Calculated properties

Q: What does ωB97M-V//r²SCAN+rVV10 give for the reaction Hf(OtBu)4 → Hf(OtBu)3* + OtBu* (Hf(OtBu)4 = tetrakis(tert-butoxo)hafnium) on bare amorphous HfO$_{2}$ substrate (1.19 nm² supercell) (remark: not checked against measurements; one patch of a glass that a learned potential made)?
A: The reaction energy (from the separated reactants to the adsorbed products) is -4.03 eV.